Simulation summary

1. amorphous oxide with a metal composition of In:Ga:Zn = 3:2:1, O atom (bonded to 4 In; 3.55 Å from the defect) at an O vacancy holding two H (charge +2; as one H on metal and a hydroxyl; the missing O was bonded to 1 In, 1 Ga and 1 Zn; nearest metals Zn at 1.9 Å, Ga at 1.9 Å, In at 2.3 Å, Ga at 3.3 Å and In at 3.7 Å): r2SCAN (remark: not checked against measurements; a learned potential made the glass; without the cell's charged background, about 0.2 eV higher per unit of positive charge; with the core hole its sign may differ) initial-state chemical shift of the O 1s binding energy from its mean in the defect-free film -0.64 eV, O 1s BE shift (initial state only, same atom, defective minus pristine) -0.04 eV
2. zircon-type ZrSiO4, vanadium replacing silicon: DD-RSH-CAM (remark: this method missed its lab check) most positive thermodynamically stable charge state 1 e
3. gas-phase oxidative addition Ru(cod)(CO)2 + SiH2Cl2 → Ru(SiH2Cl)(cod)Cl(CO)2, cod: 1,5-cyclooctadiene: transition-state theory with Eckart tunneling on r2SCAN-D4//ωB97X-D3(BJ) (remark: the same calculation in ωB97M-V missed its lab check on rates; overstated, as the saddle lies below the reactants; may be far slower at low pressure) log10 of the high-pressure-limit rate constant (cm³ molecule⁻¹ s⁻¹) at 100 °C -17.3, log10 of the high-pressure-limit rate constant (cm³ molecule⁻¹ s⁻¹) at 200 °C -17.1, log10 of the high-pressure-limit rate constant (cm³ molecule⁻¹ s⁻¹) at 300 °C -17.0, log10 of the high-pressure-limit rate constant (cm³ molecule⁻¹ s⁻¹) at 400 °C -16.8
4. (11-20) 180° domain wall in wurtzite Zn0.750Be0.250O, armchair inversion domain boundary, single random configuration of 240 sites: r2SCAN on r2SCAN+rVV10 geometries (remark: not checked against measurements) domain wall energy per unit area 209 mJ/m², average barrier to domain-wall displacement by one step with the wall constrained to stay planar 178 mJ/m²
5. H-terminated diamond(100)-(2×1), one H per dimer atom, after adsorption of 1.0 HCl per nm², simulation cell with a 1.01 nm² cross-section parallel to the surface: r2SCAN+rVV10 (remark: a rebuilt layer, which a real surface needn't reach; from a provisional projection) initial mean ICOHP of intact C–C backbonds, surface C later bonded to 1 added Cl -10.07 eV, post-modification mean ICOHP of surviving C-C back bonds at surface C bonded to 1 added Cl -10.03 eV
6. second intermediate in the aqueous cleavage of the Si-O bond of Si(OH)2-O in the ring Si(OH)2O(SiH2O)3 (a cluster model of SiO2) by two HF, 3 further explicit waters, etchant at 1 mol/L, its parts already together, associative path; at this point: adduct: ωB97M-V/SMD//B3LYP-D4 WBI(Si–O_leaving) 0.69, IAO net charge q(Si) of the central atom 1.91 e, intrinsic atomic orbital (IAO) charge of the departing oxygen -1.01 e, Wiberg bond order of the new Si–F bond 0.49
7. zinc-blende GaP, As_Ga center, charge-state-specific ground-state geometry: HSE06 (remark: not checked against measurements) isotropic elastic dipole in charge state +1 with the Fermi level at the VBM (positive for lattice expansion) 3.4 eV
8. an O vacancy holding one H in amorphous In-Ga-Sn oxide (In:Ga:Sn = 1:1:1), Fermi level at the conduction band minimum, against ½O2 and ½H2: r2SCAN (remark: a learned potential made the glass; not checked against measurements; some of its traps are shallow in r2SCAN, and may ionise in a larger cell; at some sites another trap is over 1 eV lower) σ of the defect formation energy E^f over all sampled sites for q = -1 0.52 eV
9. am-HfO2 with a surface OH concentration of 6.7 per nm², surface Hf atom (bonded to 6 O, and to N of the adsorbate; 3.0 Å below the adsorbate-free surface's top heavy atom) beside the adsorbed product of the step O-Hf(NMe2)3* + H2O → O-Hf(NMe2)2(OH)* + HNMe2 (earlier: Hf(NMe2)4 binds at O-H and loses NMe2 as HNMe2), areal coverage of 0.84 per square nanometer: r2SCAN ΔSCF on r2SCAN+rVV10 geometries (remark: its lab check passed, but had no case like this; one small patch, and a learned potential made the glass; its calibration, in a metal, may not carry over; the product may have lower forms; less sure for a transition metal in a compound) BE(Hf 4f7/2) relative to E_vac of the surface prior to adsorption (single-line experimental calibration) 20.99 eV
10. TiN in Fm-3m, no. 225, cadmium diffusing by the vacancy mechanism, replacing nitrogen, with a nitrogen-site vacancy as its partner: r2SCAN (remark: not checked against measurements; activation energies built on it missed their lab check) barrier to long-range 3D migration 3.37 eV, highest saddle-point energy for solute jumps, relative to the most stable solute–vacancy pair 1.65 eV
11. reaction Ru(CH2CHCH2)2(cod)* → Ru(CH2CHCH2)(CH2CHCH)(cod)* + H* on Ru(0001) precovered with 10.1 H per nm², 1.59 nm² cell, cod: 1,5-cyclooctadiene: harmonic transition-state theory on optB88-vdW//rev-vdW-DF2 (remark: the same calculation in rev-vdW-DF2 missed its lab check on clean surfaces' barriers; the search may have missed a lower arrangement of the layer; the barrier may be too low, as DFT didn't follow the whole path; any barrier to entering the layer is left out; may be too fast, as any rise to the separated fragments isn't counted) log₁₀ of the reaction probability per gas-surface collision at 300 °C, without blocking by the layer 0.0
12. Si0.5Ge0.5(100)-p(2×2) buckled dimers + 6.5 Cl/nm² (adsorbed on the bare surface), simulation cell with a 1.23 nm² cross-section parallel to the surface: r2SCAN+rVV10 (remark: one random arrangement of the alloy) mean Bader charge before modification of surface Ge bonded to 1 Cl of the added atoms 0.03 e, mean net atomic charge (Bader) after modification, surface Ge with 1 added Cl neighbours 0.35 e, mean length of the intact back bonds to Ge, Si before the modification (surface Ge bonded to 1 Cl of the added atoms) 2.488 Å, mean length of the intact back bonds to Ge, Si after the modification (surface Ge bonded to 1 Cl of the added atoms) 2.439 Å
13. bare p(2x2) Ge(100) slab with buckled Ge–Ge dimers, band of the wag of CH2 bonded to C and N (mixed with the umbrella of CH3 bonded to C; 4 modes per cell) at the reacting site after the step Hf(NEtMe)4 → Hf(NEtMe)3* + NEtMe*, cell covering 1.3 square nanometres: PBEsol (remark: not checked against measurements; another conformer than in r2SCAN+rVV10; the product may have lower forms; rough, from few k-points) absolute IR intensity A per cell (E ∥ surface, both directions summed) 18 km/mol
14. amorphous ZrO2 film on amorphous Al2O3, O atom (bonded to 1 H at 0.98 Å and 2 Zr at 2.21 to 2.31 Å; bonded to the added H; 5.4 Å into the amorphous ZrO2 from the interface) at interstitial H (charge +1; 5.1 Å into the amorphous ZrO2 from the interface) in a stack: HSE06 ΔSCF (remark: atoms' shifts narrowly missed their lab check; one small model of the interface; includes a wider rearrangement of the stack) ΔBE (O 1s, same atom, with defect minus without) 1.73 eV
15. the first transition state in the aqueous cleavage of the Si-O bond of Si-OH at a corner of the cage Si4O6, whose other corners bear H (a cluster model of SiO2) by OH⁻, 3 further explicit waters, etchant at 1 mol/L, associative path; at this point: Si-O forms and 2 H transfers: ωB97M-V/SMD//B3LYP-D4 WBI(Si–O_leaving) 0.88, IAO net charge q(Si) of the central atom 1.87 e, intrinsic atomic orbital (IAO) charge of the departing oxygen -0.93 e, Wiberg index of the developing Si···O bond 0.25
16. 4H-SiC in P63mc, Ti on Si's site next to interstitial N, 4H polytype, charge 0, Cs symmetry, local vibrational mode: the highest of 2, mainly a stretch of C-N: RPBE at r2SCAN's lattice harmonic vibrational frequency 1385 cm-1
17. lone Pt adatom on stepped Ir(111) at the B step (triangular microfacet): PBEsol total-energy difference, adatom at the base of the step minus adatom on the terrace -1.033 eV
18. Nb/Pt(100) (single adatom): transition-state theory on RPBE with r2SCAN+rVV10's prefactor (remark: the same calculation in r2SCAN+rVV10 missed its lab check on barriers; the adatom is metastable, as it's lower once it enters or rearranges the surface) hopping rate per path in the easiest direction at 25 °C 8.4e-18 s⁻¹, hopping rate per path in the easiest direction at 100 °C 7.5e-12 s⁻¹, hopping rate per path in the easiest direction at 250 °C 4.5e-05 s⁻¹, hopping rate per path in the easiest direction at 400 °C 0.26 s⁻¹
19. amorphous Ni54Al36C10 (a-Ni54Al36C10), structure obtained by quenching the liquid: PBEsol (remark: some light atoms bonded to each other; not fully relaxed; a learned potential made the glass) typical nearest-neighbour C–C separation 3.04 angstrom, typical C-to-nearest-Al distance 2.21 angstrom, typical C-to-nearest-Ni distance 1.88 angstrom, typical nearest-neighbour Al–Al separation 2.69 angstrom, typical Al-to-nearest-Ni distance 2.35 angstrom, typical nearest-neighbour Ni–Ni separation 2.45 angstrom
20. Co(0001) (clean surface), surface Co atom (bonded to 9 Co, and to N of the adsorbate; 0.1 Å above the adsorbate-free surface's top heavy atom; one of 3 alike) beside the adsorbed product of the step NMe2* → NMe* + CH3* (earlier: NMe2 is adsorbed alone), areal coverage of 1.19 per square nanometer: RPBE ΔSCF on r2SCAN+rVV10 geometries (remark: its lab check passed, but had no case like this; its calibration, in a metal, may not carry over; the product may have lower forms; about the mean of a spin-split line) Co 2p3/2 core-level binding energy relative to EF (calibrated against one experimental peak) 778.26 eV
21. the reaction CH3CH(CH3)O* → CH3C(CH3)O* + H* on Si/Ti-terminated C54-TiSi2(131) (axes a < b < c): harmonic transition-state theory on rev-vdW-DF2 (remark: this method missed its lab check on barriers) log10(kf/s⁻¹) at 200 °C 2.9, log10(kf/s⁻¹) at 300 °C 4.7, log10(kf/s⁻¹) at 400 °C 5.9, log10 of the reverse reaction rate per site in s⁻¹ at unit coverages and 300 °C 8.2
22. a-Si2N2O (1.7 NH2 nm⁻², 3.4 OH nm⁻², 3.4 NH nm⁻²), etch step (*NH)(*O)SiF2 + HF(g) + H2O(g) → (*NH)SiF3 + *OH + H2O(g) (HF breaking the Si-O back bond, with H2O as the proton's relay; once the site has reacted with 1 HF), Si centre, initial d(Si–F) = 1.58, 1.60 Å, d(Si–O) = 1.62 Å, d(Si–N) = 1.68 Å, breaking the bond initially 1.62 Å long, 1.18 nm² cell: HSE06-D3(BJ)//r2SCAN+rVV10 (remark: one patch of a glass that a learned potential made; one site of one small amorphous model; the saddle covers only a later part of the step; the surface is metastable, as it has a lower form) calculated Eg of the thin slab at the TS, surface states included 5.14 eV
23. complex of one nitrogen vacancy and 2 hydrogen atoms near the interface of Al2O3 on GaN(0001), Al2O3/GaN interface 1, gallium-polar (0001) orientation of the GaN, 1.5 Å into the GaN: HSE06 (remark: one site in one model; one charge is only metastable; this method missed its lab check) Fermi level position above the GaN VBM where the stable charge state changes between -1 and -2 3.83 eV
24. amorphous oxide with a metal composition of In:Ga:Zn = 2:3:1, In atom (bonded to 6 O at 2.11 to 2.40 Å), undefected host, quenched structure no. 8: HSE06 on r2SCAN geometries (remark: such values missed their lab check, which had only other elements; a learned potential made the glass) ¹¹⁵In NQCC (C_Q) 254 MHz